Relaxed structures from a DFT study of interstitial B at the Si core of the 90° Shockley partial in SiC (F-43m)

They can include metastable forms and reference structures, such as a clean host or a free molecule. Learned potentials proposed many of the starting structures, and made any amorphous part.

The defect in the dipole's cell (BC288Si288, charge -1), relaxed in r2SCAN:
577
Lattice="15.0888 -15.1411 0.0158 16.9147 15.1411 -0.0209 0 0 12.3218" pbc="T T T"
C 12.054 -10.41 0.012
C 17.401 -10.407 0.015
Si 13.838 -9.775 0.011
Si 19.16 -9.765 0.029
C 8.44 -7.881 0.014
C 13.822 -7.88 0.01
C 19.142 -7.886 0.023
Si 15.608 -7.256 0.011
Si 20.909 -7.266 0.03
Si 10.236 -7.229 0.014
C 15.643 -5.366 0.008
C 20.927 -5.39 0.022
C 10.26 -5.315 0.015
Si 22.698 -4.792 0.032
Si 12.083 -4.705 0.011
Si 17.431 -4.74 0.009
C 17.54 -2.851 0
C 22.752 -2.905 0.028
C 27.84 -2.917 0.006
C 12.184 -2.823 0.014
Si 14.028 -2.189 0.006
C 14.329 -0.314 0.001
Si 10.812 0.487 0.004
C 16.293 2.209 0.001
C 27.27 2.16 0.003
C 11.072 2.344 0.02
Si 18.088 2.838 -0.004
Si 29.045 2.833 -0.009
Si 7.591 2.942 0.014
Si 12.822 2.884 0.014
C 18.159 4.729 0.002
C 23.552 4.68 0.026
C 7.581 4.798 0.011
C 12.87 4.759 0.014
Si 19.952 5.35 0.004
Si 25.353 5.333 0.002
Si 9.349 5.389 0.012
Si 14.63 5.371 0.007
C 9.34 7.245 0.013
C 19.964 7.248 0
C 14.634 7.252 0.01
Si 11.103 7.851 0.029
Si 16.396 7.883 0
Si 21.752 7.883 0.002
C 16.354 9.771 -0.007
C 21.72 9.783 -0.011
Si 12.823 10.354 0.007
Si 18.116 10.404 -0.015
Si 23.548 2.755 0.063
C 11.078 9.715 0.053
Si 24.52 -2.326 0.171
C 25.056 -0.501 0.603
C 26.588 -0.494 1.312
Si 8.681 0.452 1.312
C 13.055 -12.934 1.542
Si 14.821 -12.298 1.544
C 14.741 -10.408 1.549
C 7.532 -5.309 1.543
Si 14.77 -4.728 1.549
Si 9.345 -4.631 1.533
C 20.15 -2.875 1.545
C 3.777 -2.847 1.532
C 14.884 -2.84 1.545
C 9.346 -2.681 1.51
Si 5.544 -2.185 1.519
Si 16.701 -2.207 1.539
Si 11.312 -2.117 1.534
C 22.175 -0.386 1.49
C 5.245 -0.303 1.497
C 11.728 -0.281 1.513
C 16.969 -0.323 1.518
Si 3.462 0.318 1.514
Si 13.494 0.327 1.532
Si 18.778 0.305 1.496
Si 30.177 0.312 1.5
C 3.278 2.211 1.532
C 13.658 2.22 1.549
C 18.973 2.195 1.528
C 8.459 2.322 1.531
Si 26.271 2.73 1.549
Si 5.027 2.848 1.541
Si 15.433 2.844 1.543
Si 20.802 2.8 1.533
Si 10.207 2.931 1.548
C 15.5 4.734 1.546
C 20.85 4.704 1.542
C 26.245 4.67 1.538
Si 17.276 5.361 1.542
C 22.662 7.244 1.546
C 17.285 7.252 1.541
Si 19.062 7.878 1.538
C 13.709 9.749 1.55
C 19.02 9.771 1.529
Si 15.456 10.393 1.534
Si 20.795 10.406 1.525
C 15.364 12.28 1.518
Si 17.103 12.927 1.511
C 16.897 14.819 1.496
C 20.05 -10.409 1.564
Si 11.131 -9.796 1.554
Si 16.512 -9.778 1.553
C 11.126 -7.876 1.555
C 16.492 -7.89 1.552
C 21.781 -7.904 1.571
Si 18.265 -7.262 1.558
Si 23.547 -7.301 1.567
Si 7.54 -7.234 1.554
Si 12.928 -7.247 1.552
C 23.539 -5.451 1.569
C 18.292 -5.378 1.552
C 12.962 -5.349 1.552
Si 20.066 -4.761 1.558
Si 25.288 -4.841 1.63
Si 21.924 -2.277 1.558
Si 26.961 -2.33 1.553
C 10.224 4.793 1.557
Si 22.655 5.324 1.565
Si 6.715 5.369 1.563
Si 11.991 5.376 1.554
C 11.988 7.243 1.564
Si 13.746 7.87 1.551
C 25.26 -2.996 1.716
C 24.388 2.107 1.655
Si 23.922 0.23 1.868
C 7.835 -0.313 2.781
Si 8.308 -2.148 3.015
C 29.274 -0.336 2.997
Si 6.103 0.327 3.035
Si 21.347 0.265 3.021
Si 27.4 0.265 2.957
Si 14.459 12.915 3.049
C 15.722 -12.932 3.082
Si 17.479 -12.301 3.085
C 12.05 -10.417 3.088
C 17.402 -10.414 3.091
Si 13.836 -9.78 3.087
Si 19.162 -9.785 3.097
C 8.438 -7.88 3.095
C 13.822 -7.885 3.089
C 19.136 -7.906 3.096
Si 15.608 -7.257 3.09
Si 20.899 -7.288 3.103
Si 10.229 -7.213 3.091
C 15.644 -5.368 3.088
C 20.903 -5.427 3.097
C 10.242 -5.274 3.086
Si 22.668 -4.853 3.101
Si 6.59 -4.704 3.083
Si 12.073 -4.686 3.086
Si 17.431 -4.74 3.089
C 22.675 -3.025 3.094
C 17.537 -2.852 3.083
C 27.843 -2.904 3.1
C 6.503 -2.813 3.071
C 12.159 -2.795 3.084
Si 2.851 -2.213 3.072
Si 14.026 -2.179 3.08
Si 19.327 -2.228 3.081
C 2.627 -0.322 3.058
C 14.344 -0.304 3.072
C 19.558 -0.339 3.058
Si 0.826 0.316 3.055
Si 16.13 0.321 3.067
Si 10.936 0.422 3.055
C 5.908 2.214 3.085
C 16.303 2.21 3.078
C 21.666 2.153 3.097
C 27.245 2.165 3.061
C 11.049 2.304 3.097
Si 18.096 2.835 3.073
Si 29.034 2.823 3.056
Si 7.639 2.859 3.117
Si 12.818 2.877 3.088
C 7.601 4.744 3.109
C 18.162 4.728 3.079
C 23.548 4.68 3.127
C 12.864 4.754 3.095
Si 19.954 5.346 3.082
Si 25.353 5.332 3.085
Si 9.35 5.389 3.096
Si 14.629 5.368 3.087
C 9.337 7.246 3.098
C 14.631 7.249 3.089
C 19.964 7.245 3.078
Si 11.106 7.844 3.11
Si 16.394 7.88 3.081
Si 21.752 7.879 3.082
C 11.086 9.698 3.134
C 16.351 9.767 3.075
C 21.718 9.78 3.069
Si 12.822 10.356 3.096
Si 18.113 10.399 3.068
C 18.011 12.288 3.055
Si 23.537 2.756 3.184
Si 24.355 -2.352 3.269
B 9.065 -0.005 3.566
C 23.847 -0.517 3.731
C 22.311 -0.506 4.406
C 26.733 -0.38 4.543
C 13.038 -12.937 4.615
Si 14.811 -12.301 4.618
C 14.735 -10.411 4.626
C 20.048 -10.406 4.636
Si 11.149 -9.772 4.629
Si 16.508 -9.78 4.627
C 11.135 -7.86 4.626
C 16.489 -7.893 4.629
C 21.781 -7.897 4.644
Si 18.262 -7.266 4.631
Si 7.54 -7.232 4.637
Si 12.933 -7.238 4.626
C 18.288 -5.385 4.629
C 7.53 -5.303 4.628
C 12.965 -5.342 4.622
Si 20.06 -4.775 4.632
Si 14.772 -4.724 4.625
Si 9.335 -4.612 4.627
C 20.137 -2.899 4.625
C 3.781 -2.846 4.617
C 14.883 -2.836 4.62
C 9.318 -2.616 4.628
Si 21.907 -2.333 4.615
Si 26.956 -2.274 4.631
Si 5.553 -2.195 4.616
Si 16.699 -2.204 4.621
Si 11.311 -2.095 4.621
C 5.281 -0.311 4.589
C 11.769 -0.254 4.608
C 16.951 -0.32 4.618
Si 3.468 0.318 4.594
Si 13.525 0.341 4.613
Si 18.751 0.311 4.603
Si 30.145 0.309 4.556
C 3.279 2.211 4.608
C 13.67 2.233 4.627
C 18.959 2.201 4.618
Si 20.782 2.814 4.622
Si 26.341 2.81 4.634
Si 5.023 2.85 4.617
Si 15.443 2.85 4.62
C 15.505 4.739 4.626
C 20.843 4.714 4.627
C 26.28 4.715 4.62
C 10.236 4.808 4.638
Si 22.649 5.337 4.648
Si 6.712 5.376 4.633
Si 12.003 5.388 4.64
Si 17.28 5.362 4.622
C 11.992 7.249 4.648
C 17.287 7.252 4.621
C 22.66 7.252 4.628
Si 13.75 7.871 4.632
Si 19.064 7.877 4.619
C 13.712 9.744 4.63
C 19.021 9.771 4.611
Si 15.455 10.395 4.614
Si 20.796 10.404 4.609
C 15.359 12.284 4.596
Si 17.097 12.927 4.59
C 16.87 14.819 4.556
Si 23.547 -7.293 4.654
C 23.542 -5.435 4.654
Si 25.297 -4.831 4.689
C 25.275 -2.977 4.741
C 24.561 2.141 4.739
C 8.502 2.335 4.733
Si 10.243 2.962 4.653
Si 24.989 0.258 4.951
Si 8.888 0.578 5.351
Si 21.52 0.255 6.049
C 12.175 -2.803 6.15
C 2.594 -0.318 6.119
C 19.646 -0.343 6.102
C 29.357 -0.339 6.115
Si 0.8 0.317 6.123
Si 27.566 0.264 6.076
Si 10.998 0.523 6.131
C 21.698 2.154 6.138
Si 29.044 2.834 6.149
C 18.011 12.291 6.136
Si 14.464 12.907 6.138
C 15.71 -12.93 6.155
Si 17.465 -12.294 6.157
C 12.054 -10.409 6.169
C 17.399 -10.406 6.165
Si 13.838 -9.775 6.168
Si 19.157 -9.764 6.166
C 8.44 -7.877 6.177
C 13.822 -7.88 6.167
C 19.141 -7.886 6.17
Si 15.609 -7.255 6.169
Si 20.908 -7.264 6.179
Si 10.233 -7.219 6.164
C 15.644 -5.365 6.166
C 20.927 -5.389 6.176
C 10.253 -5.293 6.153
Si 22.698 -4.792 6.191
Si 6.589 -4.699 6.169
Si 12.08 -4.694 6.158
Si 17.432 -4.739 6.167
C 17.542 -2.85 6.161
C 22.752 -2.905 6.188
C 27.84 -2.917 6.167
C 6.5 -2.814 6.163
Si 2.851 -2.206 6.155
Si 14.031 -2.186 6.158
Si 19.339 -2.226 6.155
Si 8.288 -2.111 6.214
C 14.323 -0.307 6.165
Si 6.02 0.346 6.158
Si 16.113 0.322 6.157
C 5.881 2.244 6.171
C 16.295 2.211 6.164
C 27.269 2.16 6.162
C 11.119 2.376 6.191
Si 18.091 2.839 6.158
Si 23.549 2.755 6.225
Si 7.59 2.949 6.219
Si 12.859 2.914 6.178
C 18.16 4.731 6.164
C 23.553 4.681 6.189
C 7.579 4.799 6.191
C 12.884 4.778 6.177
Si 25.353 5.335 6.164
Si 9.349 5.388 6.183
Si 14.64 5.382 6.17
Si 19.953 5.35 6.166
C 9.34 7.243 6.179
C 19.964 7.247 6.162
C 14.638 7.259 6.172
Si 11.103 7.851 6.192
Si 16.399 7.886 6.163
Si 21.752 7.882 6.165
C 11.078 9.715 6.215
C 16.354 9.772 6.156
C 21.719 9.781 6.153
Si 12.823 10.354 6.169
Si 18.115 10.403 6.15
Si 24.521 -2.326 6.332
C 7.751 -0.296 6.452
C 25.057 -0.5 6.764
C 26.59 -0.492 7.473
C 13.053 -12.933 7.7
Si 14.817 -12.296 7.701
C 14.74 -10.406 7.707
C 20.028 -10.369 7.708
Si 11.131 -9.794 7.71
Si 16.511 -9.776 7.708
C 11.126 -7.873 7.707
C 16.492 -7.889 7.709
C 21.772 -7.877 7.725
Si 18.265 -7.261 7.712
Si 23.544 -7.293 7.729
Si 7.542 -7.227 7.719
Si 12.929 -7.246 7.707
C 18.293 -5.378 7.709
C 23.539 -5.444 7.73
C 7.543 -5.298 7.706
C 12.961 -5.347 7.702
Si 20.067 -4.76 7.715
Si 14.77 -4.728 7.706
Si 9.36 -4.648 7.694
C 20.151 -2.874 7.704
C 3.79 -2.834 7.705
C 14.881 -2.838 7.702
C 9.401 -2.729 7.671
Si 21.924 -2.276 7.718
Si 26.961 -2.329 7.715
Si 16.7 -2.208 7.699
Si 5.559 -2.141 7.702
Si 11.309 -2.14 7.678
C 22.177 -0.385 7.652
C 5.141 -0.28 7.66
C 11.67 -0.27 7.683
C 16.964 -0.323 7.683
Si 3.399 0.329 7.671
Si 13.483 0.339 7.696
Si 18.776 0.305 7.66
Si 30.172 0.313 7.659
C 3.246 2.224 7.684
C 13.663 2.225 7.715
C 18.973 2.196 7.691
Si 26.272 2.73 7.71
Si 15.438 2.846 7.709
Si 20.802 2.801 7.695
Si 4.974 2.902 7.688
Si 10.203 2.905 7.736
C 15.503 4.736 7.709
C 20.852 4.707 7.704
C 26.246 4.67 7.698
C 10.218 4.773 7.725
Si 22.657 5.328 7.727
Si 6.694 5.409 7.716
Si 11.988 5.37 7.72
Si 17.279 5.364 7.705
C 11.986 7.239 7.728
C 17.289 7.255 7.703
C 22.666 7.251 7.708
Si 13.745 7.869 7.713
Si 19.067 7.885 7.7
C 13.708 9.747 7.712
C 19.028 9.777 7.692
Si 15.455 10.392 7.696
Si 20.805 10.42 7.691
C 15.361 12.279 7.68
Si 17.099 12.928 7.674
C 16.886 14.821 7.655
Si 25.288 -4.838 7.792
C 24.389 2.107 7.816
C 8.434 2.325 7.765
C 25.261 -2.994 7.877
Si 23.923 0.231 8.029
Si 8.071 0.515 8.099
Si 27.401 0.266 9.119
Si 5.99 0.502 9.139
C 15.71 -12.928 9.243
Si 17.462 -12.29 9.247
C 12.051 -10.415 9.248
Si 13.837 -9.779 9.248
C 13.822 -7.883 9.248
C 15.643 -5.368 9.247
C 10.253 -5.301 9.247
Si 12.077 -4.697 9.243
Si 17.431 -4.743 9.25
Si 6.646 -4.63 9.245
C 17.536 -2.854 9.243
C 12.164 -2.805 9.234
C 6.634 -2.662 9.232
Si 2.849 -2.201 9.235
Si 14.022 -2.186 9.242
Si 19.327 -2.229 9.242
C 2.591 -0.311 9.222
C 14.311 -0.306 9.235
C 19.558 -0.341 9.219
C 29.275 -0.335 9.161
Si 0.807 0.32 9.219
Si 16.115 0.321 9.229
Si 21.347 0.265 9.182
C 16.3 2.21 9.242
C 27.246 2.166 9.222
C 5.811 2.359 9.24
Si 18.095 2.837 9.237
Si 29.034 2.824 9.216
C 18.166 4.732 9.241
Si 25.354 5.331 9.246
Si 14.622 5.359 9.25
Si 19.96 5.355 9.244
C 19.976 7.261 9.239
Si 16.393 7.879 9.243
Si 21.77 7.905 9.243
C 16.352 9.767 9.236
C 21.756 9.828 9.23
Si 18.115 10.402 9.23
C 18.01 12.291 9.216
Si 14.458 12.916 9.211
C 17.395 -10.406 9.252
Si 19.152 -9.766 9.26
C 8.441 -7.883 9.256
C 19.132 -7.893 9.257
Si 15.609 -7.258 9.25
Si 20.894 -7.274 9.264
Si 10.234 -7.223 9.251
C 20.902 -5.417 9.258
Si 22.667 -4.847 9.262
C 22.676 -3.021 9.255
C 27.843 -2.903 9.262
Si 8.605 -2.094 9.263
C 9.143 -0.286 9.312
Si 10.903 0.347 9.261
C 11.03 2.237 9.267
C 21.667 2.154 9.258
Si 23.537 2.757 9.345
Si 12.801 2.852 9.258
Si 7.562 2.98 9.28
C 12.853 4.735 9.257
C 23.55 4.681 9.288
C 7.573 4.826 9.26
Si 9.344 5.401 9.259
C 14.628 7.243 9.25
C 9.338 7.256 9.257
Si 11.106 7.846 9.273
C 11.087 9.7 9.295
Si 12.822 10.357 9.257
Si 24.356 -2.35 9.43
C 23.848 -0.516 9.892
C 22.311 -0.506 10.567
C 26.734 -0.379 10.705
C 5.255 -0.262 10.704
Si 3.453 0.336 10.744
Si 30.145 0.31 10.722
C 16.87 14.822 10.727
C 13.037 -12.936 10.779
Si 14.81 -12.3 10.784
C 14.736 -10.409 10.791
C 20.032 -10.368 10.812
Si 11.15 -9.774 10.792
Si 16.509 -9.779 10.795
C 11.137 -7.866 10.791
C 16.489 -7.892 10.794
C 21.775 -7.874 10.81
Si 18.262 -7.266 10.799
Si 23.546 -7.285 10.815
Si 7.542 -7.228 10.795
Si 12.933 -7.241 10.789
C 18.288 -5.385 10.794
C 23.542 -5.429 10.815
C 7.544 -5.298 10.788
C 12.965 -5.345 10.786
Si 20.06 -4.774 10.797
Si 9.363 -4.656 10.805
Si 14.771 -4.727 10.787
C 20.137 -2.899 10.787
C 3.804 -2.823 10.768
C 14.88 -2.839 10.783
C 9.409 -2.741 10.831
Si 21.907 -2.333 10.777
Si 26.956 -2.273 10.792
Si 16.696 -2.207 10.782
Si 5.585 -2.138 10.751
Si 11.338 -2.143 10.807
C 11.726 -0.303 10.806
C 16.945 -0.322 10.774
Si 13.483 0.32 10.796
Si 18.748 0.31 10.762
C 3.255 2.225 10.773
C 13.655 2.215 10.793
C 18.959 2.2 10.779
C 8.438 2.371 10.793
Si 15.431 2.842 10.784
Si 20.782 2.815 10.782
Si 26.342 2.809 10.796
Si 4.981 2.902 10.793
Si 10.205 2.928 10.803
C 15.5 4.732 10.787
C 20.844 4.716 10.788
C 26.281 4.713 10.781
C 10.226 4.791 10.79
Si 22.65 5.339 10.808
Si 6.699 5.409 10.802
Si 11.991 5.375 10.8
Si 17.278 5.361 10.782
C 11.989 7.241 10.808
C 17.289 7.253 10.781
C 22.663 7.257 10.788
Si 13.746 7.866 10.793
Si 19.068 7.884 10.779
C 13.711 9.741 10.79
C 19.032 9.78 10.769
Si 15.455 10.394 10.774
Si 20.811 10.426 10.767
C 15.358 12.284 10.757
Si 17.096 12.929 10.751
Si 25.298 -4.828 10.85
C 25.276 -2.975 10.903
Si 8.799 0.55 10.937
C 24.562 2.141 10.9
Si 24.99 0.258 11.113
C 7.776 -0.289 12.171
Si 21.519 0.255 12.209
Si 27.566 0.264 12.24
C 15.715 -12.93 12.324
Si 17.471 -12.296 12.333
Si 6.591 -4.697 12.323
C 6.507 -2.81 12.307
Si 2.858 -2.204 12.306
Si 19.338 -2.226 12.317
Si 8.301 -2.117 12.291
C 2.621 -0.315 12.29
C 19.645 -0.343 12.261
C 29.357 -0.339 12.28
Si 0.815 0.318 12.292
Si 16.11 0.319 12.315
Si 6.055 0.354 12.26
C 5.88 2.245 12.309
C 21.698 2.154 12.298
C 18.015 12.294 12.291
Si 14.464 12.907 12.299
